{"compound": "Ta3ZrW2", "space_group": "P4/mmm, no. 123", "system": "uniaxial [001] strain of +3%", "method": "EAM (force field)", "remark": "without LO-TO splitting", "top zone-centre optical mode [cm⁻¹]": 181}
{"compound": "TaIrCu", "space_group": "Imm2, no. 44", "method": "optB86b-vdW", "density of states within about 0.2 eV of the Fermi energy [states/eV per atom]": 0.535, "mean Fermi velocity ⟨vF⟩ [10⁵ m/s]": 4.643}
{"compound": "Al2InSe2S2", "space_group": "Cm", "method": "PET-OMat-S (machine-learned potential)", "bulk modulus K [GPa]": 46}
{"compound": "Sr2CdI6", "space_group": "C2/m", "system": "on the lattice of Sr2MgI6", "method": "HSE06", "theoretical band-gap energy [eV]": 3.32}
{"compound": "Hf2V3Mn", "space_group": "R-3m, no. 166", "method": "HSE06", "atomic volume [A^3/atom]": 15.4}
{"compound": "InGa2Al3Sb6", "space_group": "P3m1", "system": "+1% biaxial strain in the (11-20) plane", "method": "r2SCAN", "atomic volume [A^3/atom]": 30.6}
{"compound": "BaMnWO6", "space_group": "P312, no. 149", "system": "uniaxial ε_[11-20] = +2%, ε⊥ = 0", "method": "PBEsol", "largest single-site spin moment (m_max) [μ_B]": 2.539, "strain energy [meV/atom]": 3.640, "uniaxial stress (tension positive) [GPa]": 4.068}
{"compound": "BaNbAuAs2", "space_group": "I-4m2, no. 119", "method": "MACE-MPA-0 (machine-learned potential)", "frequency of the lowest Γ-point optical mode (negative values denote imaginary frequencies) [cm⁻¹]": 40.94}
{"compound": "vanadium(IV) selenide (VSe2)", "space_group": "R3m, no. 160", "system": "at 2 GPa", "method": "rVV10", "atomic volume [A^3/atom]": 20.0}
{"compound": "H5NBr2", "space_group": "Imm2, no. 44", "system": "at 4 GPa", "method": "HSE06+D3", "theoretical band-gap energy [eV]": 6.07}
{"compound": "ordered In0.875Al0.125P", "space_group": "F-43m, no. 216", "method": "r2SCAN", "formation energy [eV atom⁻¹]": -0.41}
{"compound": "SrMoF6", "space_group": "P312, no. 149", "system": "(11-20) biaxial strain, ε = -0.8%", "method": "PET-OMat-S (machine-learned potential)", "strain energy [meV/atom]": 0.201, "average of the two in-plane principal stresses (tension taken as positive) [GPa]": -0.231}